Computed values

compound & space group & system & method & result & experiment \\
\hline
Sr2ZnSb2 & Cmc21 & (100) surface, 6.9 Å film & r²SCAN & computed smallest valence-to-conduction band gap at the same k-point 0.692 eV & - \\
Ra2AsI & No. 166 & - & HISS & computed smallest valence-to-conduction band gap at the same k-point 2.078 eV & - \\
IrSbS (010) surface & No. 29 & d_slab = 12.0 Å & HSE & computed smallest valence-to-conduction band gap at the same k-point 0.929 eV & - \\
Ti3Ca2O8 (110) surface & No. 12 & d_slab = 5.2 Å & HISS & computed smallest valence-to-conduction band gap at the same k-point 5.407 eV & - \\
Ag3PSe4 (100) surface & No. 31 & d_slab = 11.8 Å & HSE12 & computed smallest valence-to-conduction band gap at the same k-point 2.318 eV & - \\
Zn4S3Te (11-20) surface & No. 160 & d_slab = 9.8 Å & HSE & computed smallest valence-to-conduction band gap at the same k-point 2.497 eV & - \\
CdBr2 & No. 166 & 2D sheet, 2 ML & MVS & computed smallest valence-to-conduction band gap at the same k-point 4.504 eV & - \\
SnZn2O4 (110) surface & No. 65 & d_slab = 14.4 Å & GW (G₀W₀@r2SCAN) & computed smallest valence-to-conduction band gap at the same k-point 3.491 eV & - \\
TaNa3S4 & No. 121 & - & HSE & computed smallest valence-to-conduction band gap at the same k-point 4.021 eV & - \\
anticotunnite Mg2Si (010) surface & - & d_slab = 4.2 Å & r²SCAN & computed smallest valence-to-conduction band gap at the same k-point 0.202 eV & bulk Mg2Si (fluorite, Fm-3m): smallest direct gap 2.1 eV (Γ15 to Γ1 transition, from optical spectra) \\
InCdTlBr6 & - & (11-20) thin film, t ≈ 10 Å, outermost Br atoms replaced with I & GGA-PBEsol & computed smallest valence-to-conduction band gap at the same k-point 2.492 eV & - \\
PtSnHfSe6 & No. 146 & 2D sheet, 3 ML & HSE06+D3(BJ) & computed smallest valence-to-conduction band gap at the same k-point 1.844 eV; hole effective mass (harmonic mean over directions) 0.383 m_0 & - \\